cleavage of the Si–O bond by HF in water for the SiF3-OSiH3 cluster model of SiO2, 6 further explicit waters, etchant at 1 mol/L, associative path by LC-ωPBE-D3(BJ)/SMD//B3LYP-D4 (remark: this method missed its lab check; no saddle was found, so a constrained structure stands in for it) => G(TS1) − G(separated reactants) for Si–F formation at 25 °C 34.1 kJ/mol
amorphous In-Ga-Zn oxide (In:Ga:Zn = 3:1:2), O atom (bonded to 1 In and 2 Ga; 2.80 Å from the defect) at an O vacancy holding two H (charge 0; as two H on metals; the missing O was bonded to 2 In, 1 Ga and 1 Zn; nearest metals In at 2.0 Å, In at 2.2 Å, Ga at 2.3 Å, Zn at 2.8 Å and Ga at 3.3 Å) by HSE06 on r²SCAN geometries (remark: such values missed their lab check; a learned potential made the glass; includes a lasting rearrangement of the glass) => nuclear quadrupole coupling constant C_Q of ¹⁷O 5.52 MHz
Al-substituting Mn at the [001] symmetric tilt Σ5 (210) grain boundary in CsCl-type RuAl, most stable site, one solute atom per 1.19 nm² by r²SCAN => r_min(Mn–Ru) measured from the solute 2.57 Å, r_min(Mn–Al) measured from the solute 2.74 Å, q_Bader of the Mn solute 0.71 e, Hirshfeld magnetic moment on the Mn solute atom 3.36 μB, Voronoi volume of the Mn solute 14.3 Å³
α-quartz SiO2(0001) with 9.7 × 10¹⁴ F atoms/cm², etch step (*O)2SiF2 + HF(g) + H2O(g) → (*O)SiF3 + *OH + H2O(g) (HF breaking the Si-O back bond, with H2O as the proton's relay), 1.44 nm² cell by r²SCAN+rVV10 (remark: a state may be no true minimum) => ZPVE term in ΔEr (sep. reactants → sep. products) 0.08 eV
rhombohedral LaAlO3 (No. 167), Ca_La defect, net spin 1 μB at charge 0 and 0 μB at charge -1 by DD-r²SCAN (remark: such values missed their lab check) => effective phonon energy at charge 0, 0/-1 configuration coordinate 25 meV, Franck–Condon relaxation energy in charge state -1 after a vertical transition from charge state 0 1.23 eV, Huang-Rhys parameter for charge state -1, from the relaxed geometry of charge state 0 34, effective phonon energy at charge -1, 0/-1 configuration coordinate 30 meV, emission FWHM at 0 K for electron capture in charge state 0 0.55 eV
theta-Al2O3, (Hf_Al–H_i) defect complex, charge -1, spin 1/2, on the Al site with 6 O at a mean 1.93 Å, about Cs symmetry, nucleus: Hf with 1 H at 1.96 Å and 6 O at 2.03 to 2.30 Å, part of the defect and with the most spin by PBEsol on HSE06 geometries => spin density integrated over the atom's Voronoi cell 0.305 electrons
oxygen vacancy (V_O) close to the interface of gallium-terminated GaAs(001) with HfO2, 2.3 Å into the amorphous HfO2 from interface 2, the lower cation-terminated (001) face of GaAs against HfO2, at a site bonded to 3 Hf by HSE06 (remark: one site in one model; one charge is only metastable; the defect moves or rebonds away from this site; not converged with the cell's size; a charge may be bound only by the small cell; a lower structure may be missing; this method missed its lab check) => Et − Ev (+2/+1), GaAs 2.53 eV, Ec − E(+2/+1), GaAs -1.28 eV, (+2/+1) charge transition level above the VBM of amorphous HfO2 4.71 eV, depth of the (+2/+1) defect level below the conduction band edge of amorphous HfO2 0.84 eV
amorphous Ga-Zn oxide (Ga:Zn = 1:5), Zn atom (bonded to 4 O at 1.91 to 2.08 Å), defect-free, quenched sample 3 by HSE06 on r²SCAN geometries (remark: such values missed their lab check; a learned potential made the glass) => C_Q(⁶⁷Zn) -22.4 MHz